DFT results

At the DFT (PBEsol) level, InGa2Sb3 in I-4m2 shows an elastic stiffness c44 of 33.37 GPa, a Poisson's ratio from the Hill-averaged bulk and shear moduli of 0.269, a Vickers hardness (empirical model) of 3.970 GPa, a longitudinal sound speed in the polycrystalline material of 3.846 km s⁻¹, a transverse wave speed cT in a polycrystalline solid of 2.163 km s⁻¹ and a θD from elastic constants of 229.3 K. At the PET-OMAD-S (machine-learned potential) level, InAl4Sb5 in I-4 shows an elastic stiffness c44 of 35.05 GPa, a Poisson's ratio from the Hill-averaged bulk and shear moduli of 0.268, a Vickers hardness (empirical model) of 4.074 GPa, a longitudinal sound speed in the polycrystalline material of 4.303 km s⁻¹, a transverse wave speed cT in a polycrystalline solid of 2.424 km s⁻¹ and a θD from elastic constants of 258.2 K. At the PET-MAD-S 1.6+D3(BJ) (machine-learned potential) level, InAl4P4N in R3m shows an elastic stiffness c44 of 39.77 GPa, a Poisson's ratio from the Hill-averaged bulk and shear moduli of 0.316, a Vickers hardness (empirical model) of 5.754 GPa, a longitudinal sound speed in the polycrystalline material of 6.717 km s⁻¹, a transverse wave speed cT in a polycrystalline solid of 3.484 km s⁻¹ and a θD from elastic constants of 434.5 K. At the PET-OMat-S (machine-learned potential) level, NaLi2PBr6 in R-3 shows an elastic stiffness c44 of 8.09 GPa, a Poisson's ratio from the Hill-averaged bulk and shear moduli of 0.225, a longitudinal sound speed in the polycrystalline material of 3.033 km s⁻¹, a transverse wave speed cT in a polycrystalline solid of 1.807 km s⁻¹ and a θD from elastic constants of 197.7 K. According to r2SCAN meta-GGA, AuCu3-type YTl3 in Pm-3m has an elastic stiffness c44 of 21.53 GPa, a Poisson's ratio from the Hill-averaged bulk and shear moduli of 0.349, a longitudinal sound speed in the polycrystalline material of 2.678 km s⁻¹, a transverse wave speed cT in a polycrystalline solid of 1.290 km s⁻¹ and a θD from elastic constants of 144.9 K. According to MACE-MPA-0 (machine-learned potential), PbSn4S5 in R-3m has an elastic stiffness c44 of 34.48 GPa, a Poisson's ratio from the Hill-averaged bulk and shear moduli of 0.327, a longitudinal sound speed in the polycrystalline material of 3.919 km s⁻¹, a transverse wave speed cT in a polycrystalline solid of 1.989 km s⁻¹ and a θD from elastic constants of 225.4 K. At the r2SCAN meta-GGA level, ScZrRu2 in Fm-3m shows an elastic stiffness c44 of 65.26 GPa, a Poisson's ratio from the Hill-averaged bulk and shear moduli of 0.299, a longitudinal sound speed in the polycrystalline material of 5.862 km s⁻¹, a transverse wave speed cT in a polycrystalline solid of 3.142 km s⁻¹ and a θD from elastic constants of 407.9 K. At the EAM (force field) level, Pd4AuCu in P4/mmm shows an elastic stiffness c44 of 65.58 GPa, a Poisson's ratio from the Hill-averaged bulk and shear moduli of 0.387, a longitudinal sound speed in the polycrystalline material of 4.212 km s⁻¹, a transverse wave speed cT in a polycrystalline solid of 1.806 km s⁻¹ and a θD from elastic constants of 248.1 K. At the PET-OMat-S (machine-learned potential) level, Ga2AlAsSb2 in I-4m2 shows an elastic stiffness c44 of 11.92 GPa, a Poisson's ratio from the Hill-averaged bulk and shear moduli of 0.378, a longitudinal sound speed in the polycrystalline material of 3.564 km s⁻¹, a transverse wave speed cT in a polycrystalline solid of 1.576 km s⁻¹ and a θD from elastic constants of 188.1 K. According to PET-MAD-S 1.6 (machine-learned potential), Ag2GaInO4 in P-3m1 has an elastic stiffness c44 of 9.42 GPa and a Poisson's ratio from the Hill-averaged bulk and shear moduli of 0.386. At the PET-OMAD-S (machine-learned potential) level, AuRhCu2 in P4/mmm (remark: doubtful: it relaxed to a cell whose proportions differ from the given one's by over 8%) shows an elastic stiffness c44 of 89.89 GPa, a Poisson's ratio from the Hill-averaged bulk and shear moduli of 0.378, a longitudinal sound speed in the polycrystalline material of 4.289 km s⁻¹, a transverse wave speed cT in a polycrystalline solid of 1.902 km s⁻¹ and a θD from elastic constants of 269.8 K. At the SevenNet-0 (machine-learned potential) level, CoCuIn3 in P3m1 shows an elastic stiffness c44 of 20.68 GPa, a Poisson's ratio from the Hill-averaged bulk and shear moduli of 0.401, a longitudinal sound speed in the polycrystalline material of 3.779 km s⁻¹, a transverse wave speed cT in a polycrystalline solid of 1.538 km s⁻¹ and a θD from elastic constants of 195.6 K.